Simulation summary

## 1T-Sc2CCl2 (P-3m1), sheet, 1 layer
DFT (LDA) results
IP: 6.03 eV

## Ga5P2As3 (Imm2), (100) surface, 7.9 Å film
DFT (PBEsol) results
IP: 5.10 eV

## KO4Cl, (001) film, about 7 Å thick, with S for the outermost O
DFT (LDA) results
IP: 5.89 eV

## Br5 Mg4 P1 (P-62m), (10-10) surface plane, film 6.8 angstroms in thickness
DFT (r2SCAN) results
IP: 5.95 eV

## 4H-Ge, (0001) surface plane, 6.7-Å-thick slab passivated with hydrogen
DFT (PBE) results
IP: 4.64 eV

## ilmenite-type ZnGeO3, (11-20) surface plane, film 10.1 angstroms in thickness
DFT (LDA) results
IP: 7.54 eV

## Mo1 S4 W1 (C2/m), sheet, 1-layer
DFT (PBE) results
IP: 5.72 eV

## Ge2 Sn1 Te3 (Cm), (0 1 0) surface plane, film 6.5 angstroms in thickness
DFT (r2SCAN) results
IP: 4.91 eV

## rock-salt CsI, (1 1 0) surface plane, film 10.8 angstroms in thickness
SCAN results
IP: 5.41 eV
measured: CsI (Pm-3m): ionisation energy = 6.45 eV (photoelectric threshold)

## Ga1 Sb1, (110) film, approx. thickness 9 Å, As instead of the outermost Sb
HSE06@PBE results
IP: 5.01 eV

## alpha-cristobalite SiO2, (0 0 1) surface plane, film 7.1 angstroms in thickness
RPBE results
IP: 8.05 eV
measured: SiO2 (amorphous): ionisation energy = 9.4 eV

## Hg2SeTe (P3m1), (11-20) surface, 6.7 Å film
PBE+D3(BJ) results
IP: 5.24 eV

## Al1 Ca1 Cu1 Sb2 (P3m1), (11-20) surface plane, film 4.4 angstroms in thickness
DFT (PBEsol) results
IP: 4.57 eV

## Al1 N2 Sc1 (R-3m), (11-20) surface plane, film 9.1 angstroms in thickness
DFT (PBEsol) results
IP: 3.80 eV

## Cd2 Hg1 Se1 Te2 (P3m1), (11-20) surface plane, film 9.0 angstroms in thickness
hybrid DFT (HSE06) results
IP: 5.73 eV

## zinc-blende AlN, (1 1 0) surface plane, film 7.7 angstroms in thickness
DFT (PBEsol) results
IP: 5.53 eV
measured: AlN (P63mc): ionisation energy = 9.5 eV (air-exposed epitaxial film, unchanged after sputter and anneal, synchrotron ARUPS)

## Te4 Ti5 (I4/m), (0 0 1) surface plane, film 3.7 angstroms in thickness
DFT (PBE) results
IP: 3.97 eV

## Mo1 S2 Se2 W1 (Pm), sheet, 1-layer
r²SCAN+D3(BJ) results
IP: 5.67 eV

## Pb1 Se2 Sn1 (P4/nmm), (1 0 0) surface plane, film 8.7 angstroms in thickness
DFT (PBE) results
IP: 4.46 eV

## BeGeAs2 (R3m), (11-20) surface, 7.6 Å film
PBE+D3(BJ) results
IP: 4.94 eV

## In1 N1 (F-43m), (1 1 0) surface plane, film 3.6 angstroms in thickness
DFT (LDA) results
IP: 5.83 eV

## Ge3Si (P-4m2), (100) surface, 13.9 Å film, hydrogen-capped
HSE03 results
IP: 4.67 eV

## Bi1 Sb3 Sn2 Te8 (Cm), sheet, 1-layer
revPBE results
IP: 4.91 eV

## Cs1 Lu1 S2 (R-3m), (11-20) surface plane, film 7.9 angstroms in thickness
r²SCAN+rVV10 results
IP: 4.44 eV

## θ-Al2O3, (0 0 1) surface plane, film 16.5 angstroms in thickness
DFT (PBE) results
IP: 6.55 eV

## Ga2Al3As5 (Cm), (11-20) surface, 6.0 Å film
DFT (PBEsol) results
IP: 5.23 eV

## 4H-SnS2, sheet, 2-layer-thick film
HSE06@PBE results
IP: 7.27 eV
measured: SnS2 (P-3m1): ionisation energy = 6.44 eV (single crystal, 300 K, slight surface contamination, possible band bending, XPS)

## Ca1 O6 Sr1 Ti2 (I-42m), (1 0 0) surface plane, film 8.2 angstroms in thickness
DFT (r2SCAN) results
IP: 6.37 eV

## Al4 As5 Ga1 (I-4), (1 0 0) surface plane, film 4.5 angstroms in thickness
DFT (PBEsol) results
IP: 4.66 eV

## TiSiO4 (Cmmm), (100) surface, 9.4 Å film
DFT (LDA) results
IP: 7.82 eV

## Li1 N1 O1 Si1 (Pca21), (1 0 0) surface plane, film 10.5 angstroms in thickness
DFT (PBE) results
IP: 5.96 eV

## Ba1 Bi1 Li1 (P-62m), (10-10) surface plane, film 7.3 angstroms in thickness
revTPSS results
IP: 2.71 eV